Calculated properties

AgNiF₃ in R3̄
functional: r2SCAN+U
mean Bader basin volume (Ag): 18.8 Å³
mean Bader basin volume (Ni): 8.8 Å³
mean Bader basin volume (F): 13.1 Å³

MgGe₂VO₆ in P2₁/c
functional: r2SCAN+U
mean Bader basin volume (Mg): 4.8 Å³
mean Bader basin volume (Ge): 7.9 Å³
mean Bader basin volume (V): 9.9 Å³
mean Bader basin volume (O): 14.2 Å³

SrS (strontium sulfide) in Pm3̄m
functional: r²SCAN
mean Bader basin volume (Sr): 18.4 Å³
mean Bader basin volume (S): 30.2 Å³

DyZrSb in I4/mmm
functional: r2SCAN+rVV10
mean Bader basin volume (Dy): 19.3 Å³
mean Bader basin volume (Zr): 20.1 Å³
mean Bader basin volume (Sb): 35.3 Å³

Sc₆GeAs₂S₃ in C2/m
functional: r²SCAN
mean Bader basin volume (Sc): 11.0 Å³
mean Bader basin volume (Ge): 29.1 Å³
mean Bader basin volume (As): 28.9 Å³
mean Bader basin volume (S): 26.1 Å³

Na₂Ca₃Si₃O₁₀ in C2/c
functional: r²SCAN
mean Bader basin volume (Na): 8.7 Å³
mean Bader basin volume (Ca): 12.3 Å³
mean Bader basin volume (Si): 2.8 Å³
mean Bader basin volume (O): 17.3 Å³

Fr₃MoCl₆ in P3̄1c
functional: r2SCAN+U+rVV10
mean Bader basin volume (Fr): 44.1 Å³
mean Bader basin volume (Mo): 14.2 Å³
mean Bader basin volume (Cl): 34.2 Å³

C₉H₁₈N₄O₂ in P1̄
functional: r2SCAN+rVV10
mean Bader basin volume (C): 7.2 Å³
mean Bader basin volume (H): 5.7 Å³
mean Bader basin volume (O): 17.3 Å³
mean Bader basin volume (N): 12.8 Å³

Cs₂AsBr₅ in I4mm
functional: r2SCAN+rVV10
mean Bader basin volume (Cs): 38.0 Å³
mean Bader basin volume (As): 18.7 Å³
mean Bader basin volume (Br): 38.5 Å³

AuSbSe in C2/c
functional: r2SCAN+rVV10
mean Bader basin volume (Au): 23.6 Å³
mean Bader basin volume (Sb): 24.5 Å³
mean Bader basin volume (Se): 25.4 Å³

CaAg2Ga4 in C2/m
functional: r²SCAN
mean Bader basin volume (Ca): 14.1 Å³
mean Bader basin volume (Ag): 20.6 Å³
mean Bader basin volume (Ga): 19.7 Å³

CuPtCl₄ in C2/c
functional: r2SCAN+U+rVV10
mean Bader basin volume (Cu): 10.7 Å³
mean Bader basin volume (Pt): 20.5 Å³
mean Bader basin volume (Cl): 26.3 Å³

KTP-type RbSnO(AsO₄)
functional: r²SCAN
mean Bader basin volume (Rb): 26.4 Å³
mean Bader basin volume (Sn): 9.9 Å³
mean Bader basin volume (As): 7.7 Å³
mean Bader basin volume (O): 16.2 Å³

(NO)(IF₅)(NO₃) in P1̄
functional: r2SCAN+rVV10
mean Bader basin volume (N): 7.4 Å³
mean Bader basin volume (I): 12.7 Å³
mean Bader basin volume (O): 13.8 Å³
mean Bader basin volume (F): 14.7 Å³

V₄GaSiC₂ in P6̄m2
functional: r²SCAN
mean Bader basin volume (V): 9.1 Å³
mean Bader basin volume (Ga): 17.7 Å³
mean Bader basin volume (Si): 16.8 Å³
mean Bader basin volume (C): 10.5 Å³

Ba₂Au₃GaGe₄ in P4̄m2
functional: r²SCAN
mean Bader basin volume (Ba): 25.2 Å³
mean Bader basin volume (Au): 25.5 Å³
mean Bader basin volume (Ga): 19.1 Å³
mean Bader basin volume (Ge): 20.2 Å³